Computed values

rev-vdW-DF2 gives the surface reaction Hf(NH3)Cl_ads → Hf(NH3)_ads + Cl_ads on HfN(100), Hf/N termination a Hf-Cl distance in the transition state (breaking bond) of 3.49 Å, a magnitude of the transition state's imaginary frequency (rigid slab) of 59 cm-1, a net Bader charge on the adsorbate in the transition state of -0.25 e and a zero-point correction to the forward barrier of 0.00 eV.